| Crystal | Space group | Method | Electron effective mass [m0] |
|---|---|---|---|
| Ac2Pa2O7 (actinium protactinium oxide) | #227 | r2SCAN | 31.00 |